Within DFT (PBE), SrPbZrHfO$_{6}$ in I-4 (remark: doubtful) is found to have a hole effective mass (harmonic mean over directions) of 1.955 mₑ.
Within DFT (LDA), Pb2ZnS3 in P-3m1 is found to have an average volume per atom of 21.8 Å3/atom.
Within MACE-MPA-0 (machine-learned potential), CaZrFe4 in F-43m is found to have an E$_{f}$ of 0.03 eV/atom.
Within hybrid DFT (HSE06), wurtzite SiGe in P6$_{3}$mc (+3% biaxial strain in the (0001) plane, other dimensions held) is found to have a calculated min. direct gap of 0.619 eV.
Within vdW-DF-cx, LiMgPtSn in F-43m is found to have a frequency of the lowest Γ-point optical mode (negative values denote imaginary frequencies) of 118.8 cm^-1.
Within DFT (r2SCAN), PbSiCl$_{6}$ in P312 (remark: doubtful) is found to have a hole effective mass (harmonic mean over directions) of 2.857 mₑ.
Within HSE06@PBE, Zr$_{2}$Rh$_{2}$BiSb in R3m is found to have a calculated min. direct gap of 1.930 eV.
zinc-blende gallium phosphide (-1% uniaxial strain along [110]) was studied in DFT (LDA), where its frequency of the lowest Γ-point optical mode (negative values denote imaginary frequencies) equals 369.1 cm^-1.
BiSbSTe$_{2}$ in R3m was studied in PET-OMat-S+D3(BJ) (machine-learned potential), where its E$_{f}$ equals -0.20 eV/atom.
ZrSi$_{3}$C$_{2}$Ge$_{2}$ in R3m was studied in DFT (PBEsol) (remark: doubtful), where its near-Fermi-level density of states (DOS, window half-width ≈ 0.2 eV) equals 0.388 states/eV per atom.
AuInSTe in I2$_{1}$2$_{1}$2$_{1}$ was studied in DFT (PBE), where its calculated electronic band gap equals 0.00 eV.
PbSi$_{5}$C$_{3}$Ge$_{3}$ in P3m1 was studied in GFN1-xTB (tight binding), where its calculated electronic band gap equals 0.00 eV.